| formula | symmetry | case | functional | remark | result |
|---|---|---|---|---|---|
| gas-phase oxidative addition Pt(CH3)2(cod) + HBr → PtH(CH3)2(cod)Br | - | cod: 1,5-cyclooctadiene | PW6B95-D3(BJ)//ωB97X-D3(BJ) | the same calculation in ωB97M-V missed its lab check on transition metals' reaction enthalpies; the path may end in a higher isomer of the product | molar reaction enthalpy Δ_rH at T = 298 K -27.0 kJ/mol |
| Rh(acac)3* -> Rh(CH3C(O)CHC(CH2)O)(acac)2* + H* on Rh(211), O precoverage 5.6 per nm² | - | 1.78 nm² cell, acac: acetylacetonate | r2SCAN+rVV10//rev-vdW-DF2 | the same calculation in rev-vdW-DF2 missed its lab check on clean surfaces' barriers; the slab's lower magnetic state isn't used | transition-state energy relative to the adsorbed reactant 0.46 eV; difference in gas-referenced transition-state energy between the covered and clean surfaces (covered − clean) 1.78 eV |
| Co_W substitutional defect at the coincidence-site interface of tetragonal-phase WSi2(110) and Ti-terminated TiN(111) | - | solute coverage 1 atom per 0.71 nm², 4:9 coincidence cell, 0.2° rotation, TiN strained 1.2% and 0.4% | RPBE | not checked against measurements; an idealized interface, with no sites tried inside the TiN | E_seg at the most stable segregation site, relative to a substitutional site in bulk WSi2 (negative if bound) -1.94 eV |
| 2-atom Nb cluster on hydroxylated monoclinic HfO2(-111), with 2.3 terminal OH and 2.3 bridging OH per nm² | - | unreacted with the surface | r2SCAN+rVV10 | this method missed its lab check; rests on an intact structure that is metastable against reacting with the surface; the heaped form may be barely stable, or a saddle | energy change on going from the flat-lying to the heaped or upright form 2.07 eV |
| gallium(III) nitride | P63mc | Mn on Ga's site at the threading edge (a-type) dislocation, Burgers vector 1/3⟨11-20⟩, line along [0001], glide plane (1-100), core structure: 8 ring, one defect per 10.4 Å of line | HSE06 on r2SCAN geometries | the same calculation in r2SCAN missed its lab check in Si; the clean core has a lower form, which was corrected for | defect–dislocation binding energy at E_F = E_V + 0.65 eV, positive for attraction 1.85 eV; defect–dislocation binding energy at E_F = E_V + 2.84 eV, positive for attraction 1.38 eV |
| H elimination from adsorbed Rh(CH2CHCH2)(CO)2 to adsorbed Rh(CH2CHCH)(CO)2 on Si-terminated RhSi(011) (MnP-type, lattice axes b < a < c) carrying 20.2 Rh/nm² | - | lateral cell area: 1.58 nm² | harmonic transition-state theory on RPBE//rev-vdW-DF2 | an adsorbed state may be short-lived; it may split as it lands; the barrier may be too high, as the path starts above the reactants' lowest state; may be too fast, as any rise to the separated fragments isn't counted | log10 of the forward rate coefficient in s⁻¹ at 200 °C 6.7; log10 of the forward rate coefficient in s⁻¹ at 300 °C 8.0; log10 of the forward rate coefficient in s⁻¹ at 400 °C 8.9 |
| transition state of the gas-phase protolysis Ta(N(CH3)2)5 + CH3CH(CH3)OH → Ta(CH3CH(CH3)O)(N(CH3)2)4 + HN(CH3)2 | - | on the singlet surface | ωB97X-D3(BJ) | - | d(H–N) of the forming bond 1.48 Å; MBO(H···N) for the bond being formed 0.26 |
| amorphous Si-O-C network in which 9% of the atoms are C and none are H (model stoichiometry Si42C10O64) | - | reaction Si-C + HBr → Si-Br + H-C of one molecule with one Si-C bond, at the bond giving the lowest saddle point located | r2SCAN on r2SCAN+rVV10 geometries | barely checked against measurements; the glass is a bond-switching model; probably about 0.2 eV too low, to judge by coupled cluster on molecules; the molecule may have easier ways to react | ΔE‡ relative to the molecule's lowest minimum beside the bond 1.38 eV |
| amorphous Si2N2O | - | reaction Si-N + HCl → Si-Cl + H-N of one molecule with one Si-N bond, at one 1.87 Å bond picked for a low product, with the attacked Si bonded to 1 O and 3 N, and the leaving N to 3 Si at angles of 89° and 153° to the bond | r2SCAN+rVV10 | barely checked against measurements; a learned potential made the glass; probably about 0.2 eV too low, to judge by coupled cluster on molecules | transition state energy E_TS (referenced to the free gas and pristine glass) 1.53 eV; ΔE‡ relative to the molecule's lowest minimum beside the bond 1.40 eV |
| SiH4 adsorbed at 0.7 iPr-DAD nm⁻² precoverage on the Si-terminated CoSi2(111) surface | - | 1.49 nm² cell, iPr-dad: 1,4-diisopropyl-1,4-diazabutadiene | RPBE//rev-vdW-DF2 | the same calculation in rev-vdW-DF2 missed its lab check on clean surfaces | adsorbate binding energy (negative = attractive) 0.10 eV |
| rutile (titania) | - | Mo incorporated on the Ti sublattice (MoTi), charge +1, spin 1/2, about Cs symmetry, nucleus: Ti with 6 O at 1.94 to 2.01 Å, 3.6 Å from the atom with the most spin, mean of 2 alike | HSE06 | hardly checked against measurements for such a metal; its structure isn't quite that of the measured centre | ⁴⁷Ti isotropic hyperfine coupling constant -3.68 MHz; A_dip(⁴⁷Ti) (A∥ = A_iso + 2A_dip) -0.49 MHz |
| ZrB2 | P6/mmm | Sb on Zr's site | r²SCAN | not checked against measurements; may not be converged with the cell's size | Sb impurity formation energy, referenced to bulk Sb and bulk Zr 7.83 eV |
| Si3H8* dissociating to SiH3SiH2SiH2* + H* on Co/Si-terminated CoSi(100) at 1.3 iPr-amd/nm² | - | 1.56 nm² cell, iPr-amd: N,N'-diisopropylacetamidinate | optB88-vdW//rev-vdW-DF2 | the same calculation in rev-vdW-DF2 missed its lab check on clean surfaces' barriers; no saddle, as the path falls straight to the products | proposed-path E_max relative to infinitely separated product adsorbates 0.14 eV; apparent barrier along the proposed path, referenced to the gas-phase reactant -2.71 eV |
| near-interface nitrogen vacancy in the hBN/monolayer WSe2 heterostructure | - | 1.9 Å into the h-BN from interface 1 | TASK | one site in one model; one charge is only metastable; includes a wider rearrangement of the stack; the same calculation in HSE06 missed its lab check | (+1/0) charge transition level above the VBM of monolayer WSe2 1.66 eV |
| interstitial Ni atom in amorphous hydrogenated silicon carbonitride, a-SiCN:H, containing 21 at.% H | - | charge state 0, averaged over the lowest-energy site in each cell | r2SCAN+rVV10 on r2SCAN geometries | not checked against measurements; the glass is a bond-switching model; the guest binds to a flaw of the glass in some cells; the glass settled further in some cells | solution energy with respect to elemental bulk Ni 0.35 eV; solution energy relative to an isolated Ni atom -4.50 eV |
| Mn_4/ZnO(10-10) (wurtzite, bare surface) | - | lowest-energy geometry found, no chemical reaction with the support | HSE06+D3(BJ)//r2SCAN+rVV10 | the same calculation in r2SCAN+rVV10 missed its lab check; the intact adatom is only metastable; rests on an intact structure that is metastable against reacting with the surface; the program warned about an electronic state | per-atom dissociation energy of the supported cluster into isolated adatoms 0.20 eV |
| gaseous SeMe(NiPr2) | - | name: (diisopropylamido)(methyl)selenium | G0W0@ωB97X-D3(BJ)//ωB97X-D3(BJ) | - | ionization energy of occupied level 13, counted from the highest, degenerate levels grouped 15.7 eV; ionization energy of occupied level 14, counted from the highest, degenerate levels grouped 16.3 eV; ionization energy of occupied level 15, counted from the highest, degenerate levels grouped 17.8 eV; ionization energy of occupied level 16, counted from the highest, degenerate levels grouped 19.3 eV |
| amorphous Ga-Zn-O with Ga:Zn = 1:2 | - | Ga atom (bonded to 5 O; to 4 O without the defect; 3.69 Å from the defect) at an O vacancy holding one H (charge +1; as H on metal; the missing O was bonded to 2 Ga and 1 Zn; nearest metals Ga at 2.1 Å, Zn at 2.3 Å, Ga at 2.4 Å, Ga at 3.0 Å and Zn at 3.2 Å) | r²SCAN | such values missed their lab check; a learned potential made the glass; includes a lasting rearrangement of the glass | C_Q(⁷¹Ga) -18.1 MHz; electric-field-gradient (EFG) asymmetry η 0.46 |
| post-reaction complex of the ligand exchange Hf(CH3O)2(CH3)2 + Al(CH3)3 → Hf(CH3O)(CH3)3 + Al(CH3O)(CH3)2 in the gas phase | - | spin-zero state | PW6B95-D3(BJ)//ωB97X-D3(BJ) | not checked against measurements | ΔH(298 K) relative to separated reactants -129.4 kJ/mol |
| interface-adjacent H interstitial in the Al2O3/Al0.25Ga0.75N(0001) heterostructure | - | 2.1 Å into amorphous Al2O3 from interface 2, N face (000-1) of Al0.25Ga0.75N against Al2O3, bonded to 1 O at charge +1 and to 2 Al at charge -1 | TASK | one site in one model; shallow levels aren't counted; its depth differs with its charge | stable charge state at the VBM of Al0.25Ga0.75N 1 e; charge state with the lowest formation energy for E_F at the CBM of Al0.25Ga0.75N -1 e |
| amorphous InGaZnO4 with 6.9 OH per nm² | - | band of the O-H stretch of hydrogen-bonded OH bonded to Ga and In (one mode per cell) at the reacting site after the step O-H* + O-AlCl2* → (O)2AlCl* + HCl (earlier: AlCl3 monomer binds at O-H and loses Cl as HCl), 1.2 nm² cell | r2SCAN+rVV10 | one small patch, and a learned potential made the glass; other bonds also changed, which the equation doesn't show; the product may have lower forms | d_avg of the bonds involved in the stretching mode 1.004 Å; Cartesian interatomic force constant along the bond 31.2 eV/Å²; d(H···O) 1.57 Å |
| non-crystalline In–Ga–Zn oxide with [In]:[Ga]:[Zn] = 1:4:1 | - | Ga atom (bonded to 4 O; 2.39 Å from the defect) at interstitial H (charge +1; as a hydroxyl; nearest metals Ga at 2.3 Å, Ga at 2.4 Å, Zn at 2.5 Å, Zn at 2.6 Å and Ga at 3.1 Å) | r²SCAN | such values missed their lab check; a learned potential made the glass | C_Q(⁷¹Ga) -7.4 MHz; electric-field-gradient (EFG) asymmetry η 0.70 |
| alpha-quartz silicon dioxide | - | Ga incorporated on the Si sublattice neighboring Mg incorporated on the Si sublattice (GaSi–MgSi), charge 0, spin 1/2, about C1 symmetry, nucleus: O with 1 O at 1.33 Å and 1 Si at 1.72 Å, 1.33 Å from the atom with the most spin | r2SCAN on HSE06 geometries | - | oxygen-17 quadrupole coupling constant (QCC) -13.7 MHz; ∫(ρ↑ − ρ↓) dV over the atom's Voronoi cell 0.324 electrons |
| rhombohedral lanthanum aluminum oxide | R-3c | Ca incorporated on the La sublattice neighboring Hf incorporated on the Al sublattice (CaLa–HfAl), energetically preferred configuration in each charge state | HSE06 | rough, as the host's stress is far from linear; depends on the cell's size; not checked against measurements | defect relaxation volume for q = 0 13.0 Å³; rate of change of formation energy with (001) in-plane biaxial tensile strain at charge 0 -55 meV/%; minimum ∂E_form/∂ε over orientations, uniaxial tension along [100] with lateral relaxation, charge state 0 -89 meV/%; rate of change of the formation energy with uniaxial-stress tensile strain along [100], q = 0, highest value over orientations 47 meV/% |
| an NbOI2-type monolayer of HfOF2 | - | relaxed from a polar start | LDA | the same calculation in r2SCAN+rVV10 missed its lab check; it has no polar well | polar displacement of the metal sublattice along the M–O chain axis 0.000 Å |
| amorphous In-Ga-Zn oxide (In:Ga:Zn = 10:1:1) | - | 11 O atoms (those within 4 Å of the defect) at an O vacancy (charge 0; the missing O was bonded to 3 In and 1 Zn; nearest metals In at 2.1 Å, In at 2.1 Å, Zn at 2.6 Å, In at 2.9 Å and Zn at 3.7 Å) | r²SCAN | not checked against measurements; a learned potential made the glass | average defect-induced change in the initial-state O 1s binding energy of the same atoms -0.05 eV |
| non-crystalline In–Ga–Zn oxide with [In]:[Ga]:[Zn] = 4:1:1 | - | O atom (bonded to 1 In, 2 Ga and 1 Zn; 3.05 Å from the defect) at an O vacancy with one H 3.5 Å away (charge -1; as H on metal; the missing O was bonded to 2 In and 1 Ga; the metals nearest to the vacant site are In at 1.7 Å, In at 1.8 Å, In at 2.1 Å, In at 3.0 Å and In at 3.6 Å) | r²SCAN | such values missed their lab check; a learned potential made the glass; it may ionize in a larger cell; metals trap two of the electrons, and in HSE06 such forms are almost never as stable as charge +1 | electric quadrupole coupling constant C_Q of the O-17 nucleus 4.54 MHz; electric-field-gradient (EFG) asymmetry η 0.21 |
| [As(H2SiO4)(OH)2]⁻ in aqueous solution | - | trigonal pyramidal, singlet, ligand bound by 1 O, protonated at O ×2; ligand, in any protonation state: silicate | ωB97M-V/SMD//B3LYP-D4 with no outer waters | - | WBI between As and the ligand's donor O 0.79; smallest Wiberg bond order among the As–OH bonds 0.75; highest WBI among the As–OH bonds 0.84 |
| amorphous In-Ga-O with In:Ga = 1:5 | - | O atom (bonded to 1 In and 2 Ga; 2.55 Å from the defect) at an O vacancy with one H 2.8 Å away (charge -1; as H on metal; the missing O was bonded to 3 Ga; the metals nearest to the vacant site are Ga at 1.5 Å, Ga at 1.7 Å, Ga at 2.2 Å, Ga at 3.2 Å and Ga at 3.3 Å) | HSE06 on r2SCAN geometries | such values missed their lab check; a learned potential made the glass; metals trap two of the electrons, and in HSE06 such forms are almost never as stable as charge +1 | electric quadrupole coupling constant C_Q of the O-17 nucleus -5.11 MHz |
| Si-H bond breaking by aqueous OH⁻ etchant on silicon (Si(SiH3)3-H cluster model) | - | 4 additional explicit water molecules, 1 M etchant, associative mechanism | ωB97M-V/SMD//B3LYP-D4 | this method missed its lab check | Gibbs free energy of the reactant complex relative to the separated reactants at 25 °C 27.3 kJ/mol; G(TS1) − G(separated reactants) for Si–O formation at 25 °C 49.9 kJ/mol; free energy of the adduct intermediate relative to the isolated reactants at 25 °C 37.9 kJ/mol; Gibbs free energy of TS2 (Si–H bond cleavage with H transfer) relative to the separated reactants at 25 °C 76.1 kJ/mol; G_rel of the product complex (25 °C, reference: infinitely separated reactants) -50.1 kJ/mol |
| Zn_5 cluster on the clean TiN(100) surface | - | lowest-energy geometry found, no chemical reaction with the support | PBEsol | the same calculation in r2SCAN+rVV10 missed its lab check; a larger cell may hold a lower, longer shape | per-atom dissociation energy of the supported cluster into isolated adatoms 0.54 eV; binding energy of one atom to the rest of the adsorbed cluster, relative to an isolated adatom (positive if bound) 0.62 eV; energy per atom relative to the bulk metal 0.73 eV; E_b/n relative to isolated gas-phase atoms (positive = bound) 0.85 eV; fragmentation energy into adsorbed clusters of 3 and 2 atoms 1.27 eV |
| non-crystalline In–Ga–Zn oxide with [In]:[Ga]:[Zn] = 4:2:3 | - | O atom (of a hydroxyl; neighbours Zn at 1.98 Å (which has 4 O), In at 2.17 Å (5 O), In at 2.58 Å (5 O); H at 0.982 Å; 0.98 Å from the defect) at interstitial H (charge +1; as a hydroxyl; nearest metals Zn at 2.5 Å, In at 2.6 Å, In at 2.9 Å, In at 3.1 Å and Ga at 3.2 Å), spectral broadening 1 eV, measured ZnO peak used as the energy calibration standard | r2SCAN with a full core hole | not checked against measurements; a learned potential made the glass | maximum cross-section σ_max of the 1st of 2 O K-edge absorption peaks 0.79 Mb; O K-edge XAS intensity at the top of peak 2 of 2 (as a cross section) 1.48 Mb |